B2GP-PLYP-D3(BJ)//ωB97X-D3(BJ) run on gas-phase dissociation Al(nPr)Cl → Al(nPr) + Cl (remark: not checked against measurements) finished: energy required to break the bond at T = 0 K = 3.70 eV
HSE06 hybrid DFT run on an O vacancy in a stack of monoclinic HfO2(010) between W(110) electrodes, 4.2 Å from the electrode's outer plane at interface 1, in the monoclinic HfO2, at a site bonded to 3 Hf, 9.4×10¹³ per cm² (remark: one site in one model) finished: electrons donated by the defect to the electrode (Bader) = 0.40, shortest distance across the vacancy, Hf-Hf = 3.81 Å
r2SCAN meta-GGA run on Cl substituting for Ti at the metastable form of the coincidence interface of C54 TiSi2(001) with N-terminated TiN(111), substituting for Ti 1.4 Å from the interface plane, one solute atom per 1.38 nm², matched at 7:19 surface cells, rotated by 4.2°, TiN strained by -3.1% and -3.6%, with a the shortest axis and c the longest (remark: not checked against measurements; an idealized interface, with no sites tried inside the TiN; the clean interface may be only metastable) finished: ΔE_seg from a substitutional site in bulk TiSi2 (negative = attractive) = -2.44 eV
ωB97M-V/SMD//B3LYP-D4 run on the third transition state in the aqueous cleavage of the Si-N bond of SiF3-N(SiH3)2 (a cluster model of silicon nitride) by two HF, 3 further explicit waters, etchant at 1 mol/L, its parts already together, associative path; at this point: Si-O forms finished: Si-N Wiberg bond order (bond to the leaving group) = 0.46, q_IAO(central Si) = 2.04 e, IAO partial charge of the leaving nitrogen atom = -1.11 e, Wiberg bond order of the Si–O bond being formed = 0.05
HSE06-D3(BJ)//r2SCAN+rVV10 run on fluorinated (10-10)-oriented wurtzite ZnO, fluorine areal density 11.9×10¹⁴ cm⁻², reaction Zn* + NMe3(g) → Zn(NMe3)* at a top Zn atom (originally bonded to 4 F and 1 O), cell area 1.34 nm² (remark: not checked against measurements; a state may be metastable; the surface is metastable, as it has a lower form) finished: ΔE_uptake of the ligand = -1.09 eV
B2GP-PLYP-D3(BJ)//ωB97X-D3(BJ) run on gas-phase dissociative electron attachment e⁻ + Ge(OEt) → Ge⁻ + OEt (remark: not checked against measurements; a structure keeps a stray imaginary mode) finished: thermochemical threshold at 0 K = 2.59 eV
HSE06 ΔSCF run on a-HfO2 on a-Al2O3, Hf atom (bonded to 4 O at 1.94 to 2.11 Å; 2.0 Å from the defect's centre; 0.7 Å into the amorphous HfO2 from the interface) at an O vacancy (charge 0; 1.0 Å into the amorphous Al2O3 from the interface) in a stack (remark: atoms' shifts narrowly missed their lab check; one small model of the interface; the frozen core made Hf's shifts 21% too large in test molecules) finished: ΔEB(Hf 4f) relative to the same atom in the defect-free system = -0.59 eV
r2SCAN+rVV10 run on α-cristobalite SiO2(101) with a single-silanol density of 4.9 nm⁻², band of the O-H stretch of OH bonded to Si (2 modes per cell) at the reacting site before the step O-H* + SiH3(NiPr2) → O-SiH3* + HNiPr2, simulation cell of 1.6 nm² finished: average length of the bonds undergoing the stretching vibration = 0.964 Å, Cartesian interatomic force constant along the bond = 48.9 eV/Å²